{"compound": "clean Ru(0001) vs. SiOCH modelled as methylated a-SiO2 with 2.8 Si-CH3/nm² and 1.4 OH/nm²", "system": "initial uptake of bis(acetylacetonato)dicarbonylruthenium after the inhibitor aniline (100 Pa; a layer with a one-molecule gap in each cell wherever it stays), at 10 Pa precursor", "method": "transition-state theory on optB88-vdW//r2SCAN+rVV10 (no better than guessing on published processes)", "remark": "r2SCAN+rVV10 missed its lab check on sticking probabilities; first steps on ideal surfaces, not a film's selectivity; one patch of a glass that a learned potential made; the limits are for a further step that takes 1 s or no time; the slab may have a lower form; this approach missed its lab check on selectivity; uptake on Ru(0001) may be too high; uptake on SiOCH is rough", "lower limit of log10 of the uptake rate on Ru(0001) over that on SiOCH (150 °C)": 6.4, "upper limit of log10 of the uptake rate on Ru(0001) over that on SiOCH (150 °C)": 9.2}